First-principles data

## bixbyite In2O3 [Ia-3], Au on In's site, on the In site with 6 O neighbours at a mean 2.18 Å, net spin 0 μB at charge +2 and 1 μB at charge +1
DFT (r2SCAN) results
remark: one charge is never the lowest (negative U); from an extrapolated curve; such values missed their lab check
E(q = +1, R_eq of q = +2) − E(q = +1, R_eq of q = +1): 1.11 eV
Huang–Rhys factor on the q = +1 potential energy surface, starting from the q = +2 structure: 28

## HfZrO4 [Pc], N on O's site, on the O site with 1 Hf + 2 Zr neighbours at a mean 2.11 Å, net spin 0 μB at charge +3 and 1 μB at charge +2, in a metastable form at charge +2
HISS results
remark: it has rearranged away from the named sites; a lower electronic state was found; such values missed their lab check
E(q = +3, R_eq of q = +2) − E(q = +3, R_eq of q = +3): 2.72 eV
E(q = +2, R_eq of q = +3) − E(q = +2, R_eq of q = +2): 3.87 eV

## alpha-Al2O3, oxygen monovacancy paired with gallium replacing aluminum, N↑ − N↓ equivalent to 1 μB at q = +1 and 0 μB at q = 0
DD-r2SCAN results
remark: one charge is never the lowest (negative U); such values missed their lab check
E(q = +1, R_eq of q = 0) − E(q = +1, R_eq of q = +1): 1.92 eV
Huang–Rhys factor on the q = +1 potential energy surface, starting from the q = 0 structure: 54
effective vibrational energy ħΩ of the charge +1 state along the +1/0 configuration coordinate: 30 meV
E(q = 0, R_eq of q = +1) − E(q = 0, R_eq of q = 0): 1.92 eV
Huang–Rhys factor on the q = 0 potential energy surface, starting from the q = +1 structure: 56
effective vibrational energy ħΩ of the charge 0 state along the +1/0 configuration coordinate: 29 meV

## wurtzite AlN [P6_3mc, #186], carbon replacing aluminum, total spin moment of 1 μB in the -2 charge state and 0 μB in the -3 charge state, with a metastable structure in the -2 charge state
DFT (r2SCAN) results
remark: one charge is never the lowest (negative U); such values missed their lab check
E(q = -2, R_eq of q = -3) − E(q = -2, R_eq of q = -2): 0.92 eV
Huang–Rhys factor on the q = -2 potential energy surface, starting from the q = -3 structure: 15
effective vibrational energy ħΩ of the charge -2 state along the -2/-3 configuration coordinate: 55 meV
E(q = -3, R_eq of q = -2) − E(q = -3, R_eq of q = -3): 1.00 eV
Huang–Rhys factor on the q = -3 potential energy surface, starting from the q = -2 structure: 15
effective vibrational energy ħΩ of the charge -3 state along the -2/-3 configuration coordinate: 62 meV